First-principles data

Task: estimate the r²SCAN+rVV10 result for the (100) surface of C12H8Hg2I4N6 (P-1) (ending in I over H, CH, CH, C, N and Hg).
Answer: outer atoms move out from slab middle (I) 0.06 Å

Task: estimate the HSE06 result for the Si-Y pair (Si$_{Hf}$–Y$_{Hf}$) in zircon-type hafnium orthosilicate.
Answer: binding energy (positive if they attract) (Si_Hf(+1) + Y_Hf(-1) → Si_Hf–Y_Hf(0)) 0.64 eV, binding energy (positive if they attract) (Si_Hf(0) + Y_Hf(-1) → Si_Hf–Y_Hf(-1)) 0.11 eV, binding energy (positive if they attract) (Si_Hf(-1) + Y_Hf(-1) → Si_Hf–Y_Hf(-2)) 0.07 eV and binding energy (positive if they attract) (Si_Hf(-2) + Y_Hf(-1) → Si_Hf–Y_Hf(-3)) -0.39 eV